Calculated properties

LDA gives Sn3MgO4 (space group I4mm, tetragonal) (+2.4% shear deformation between [110] and [001]) a directionally averaged hole effective mass (harmonic mean) of 0.925 m_0.